DFT results

Q: What does LAK ΔSCF on r²SCAN geometries give for an In atom (neighbours O at 2.10, 2.15, 2.21, 2.26 and 2.29 Å; H at 1.85 Å; nearest metal In at 3.07 Å; 1.85 Å from the defect) at interstitial H (charge -1; as H on metal; nearest metals In at 1.8 Å, In at 1.9 Å, In at 2.6 Å, Zn at 3.2 Å and In at 3.6 Å) in amorphous InGaZnO4 quenched at 270 K/ps (remark: not checked against measurements; a learned potential made the glass; usually not the lowest form at this charge; without the cell's charged background, about 0.2 eV higher per unit of positive charge)?
A: The core-level In 3d binding-energy shift (relative to its element's mean in the defect-free film) is 0.21 eV.